low-density amorphous InGaZnO<sub>4</sub> (5.53 g/cm³), O atom (neighbours Ga at 1.78 Å (which has 4 O), Ga at 1.79 Å (4 O); 2.94 Å from the defect) at interstitial H (charge -1; as H on metal; nearest metals Ga at 1.5 Å, Ga at 2.7 Å, Ga at 2.8 Å, Ga at 3.2 Å and Zn at 3.3 Å)
functional: HSE06 on r²SCAN geometries
remark: such values missed their lab check; a learned potential made the glass; usually not the lowest form at this charge; includes a lasting rearrangement of the glass
¹⁷O QCC (C_Q): -6.62 MHz
η (EFG): 0.44

substitutional nitrogen (N_O) near the interface in an amorphous Al<sub>2</sub>O<sub>3</sub>-on-InGaZnO<sub>4</sub> stack, both layers amorphous, site in the amorphous Al<sub>2</sub>O<sub>3</sub> film, 1.4 Å off interface 2, CN = 3 (Al)
functional: r²SCAN
remark: one site in one model; one charge is only metastable; the glass itself may hold the carrier; the same calculation in HSE06 missed its lab check
Fermi level above the amorphous InGaZnO<sub>4</sub> VBM at which charge states +1 and 0 have equal formation energy: -0.21 eV

zinc-blende GaAs (F-43m), Ir on Ga's site, charge +1, 1 unpaired electron, no free-carrier scattering
functional: r²SCAN + T-matrix and Boltzmann transport
remark: this method missed its lab check on dopants that give free carriers; the defect's scattering is probably a little low; leaves out scattering by the defect's spin or reorientation; rough, as its electronic state depends on the k-points
phonon thermal conductivity at 300 K and a defect density of 1 × 10¹⁷ cm⁻³: 42.2 W/m·K
κ<sub>L</sub> at 300 K with 1 × 10¹⁸ defects/cm³: 40.0 W/m·K
lattice thermal conductivity (LTC) with 1 × 10^19 defects/cm^3 at T = 300 K: 31.6 W/m·K
κ<sub>ph</sub> (T = 300 K, N<sub>def</sub> = 1 × 10²⁰ cm⁻³): 16.2 W/m·K
phonon heat conductivity for 1 × 10²¹ defects per cubic centimeter at 300 K: 4.99 W/m·K

interstitial chlorine near the interface between amorphous HfO<sub>2</sub> and the underlying amorphous InGaZn<sub>4</sub>O<sub>7</sub>, 3.2 Å into the amorphous InGaZn4O7 from interface 2, bonded to 3 Hf + 1 In + 1 Zn at charge +3, bonded to 2 Zn at charge -1, Fermi level at the VBM of amorphous InGaZn4O7, against Cl2 molecules
functional: r²SCAN
remark: one site in one model; includes a wider rearrangement of the stack; not converged with the cell's size; its depth differs with its charge; not checked against measurements
defect formation energy E<sub>f</sub> for q = +2: 0.92 eV